Calculated properties

When ScCr2B2 [I4/mmm] is calculated with r²SCAN, the average interband contribution to Im(ε) in the 800–2500 nm range is 29.